Computed values

1. orthorhombic HgZnSe₂ (space group Pmc2₁): LDA (remark: doubtful: it includes the strain energy of another functional's geometry) formation enthalpy -0.39 eV atom⁻¹
2. orthorhombic W₅Ag (space group Cmmm), +2% biaxial strain in the (001) plane, other dimensions held: r²SCAN (remark: without LO-TO splitting) maximum zone-center phonon frequency (no LO-TO splitting) 192 cm^-1
3. Rb2H2Se (space group C2/c), on the lattice of Rb2H2Te: DD-RSH-CAM calculated band gap 4.76 eV
4. hexagonal WTaTiC₃ (space group P6̄): r²SCAN (remark: without LO-TO splitting) maximum zone-center phonon frequency (no LO-TO splitting) 677 cm^-1